Simulation summary

1. Cd3Zn4Se7 (R3m), -1% biaxial strain in the (0001) plane: DFT (PBEsol) atomic volume 24 Å^3/atom
2. MgZn3STe3 (Amm2): optPBE-vdW atomic volume 29 Å^3/atom
3. orthorhombic Li₃Na₃TePo₂ (Imm2), +2.25% strain along [001], no Poisson relaxation: PBEsol+D3(BJ) calculated band gap 1.9 eV
4. cubic AlCoMn₂ (F4̄3m), (110) in-plane biaxial strain of -3%: DFT (PBEsol) (remark: doubtful) atomic volume 11 Å^3/atom
5. orthorhombic AlGa₃P₂As₂ (Pmm2), at a pressure of 1.5 GPa: DFT (PBEsol) (remark: doubtful) ε_s 13
6. trigonal Ga₆Se₅S (P3m1): DFT-LDA calculated min. direct gap 0.783 eV
7. rhombohedral Ga₂Se₂Te (R3̄m): SCAN DOS near E_F (about ±0.2 eV) 0.264 states/eV per atom
8. Ti4Cu (I4/m): HSE06 hybrid DFT DOS near E_F (about ±0.2 eV) 1.000 states/eV per atom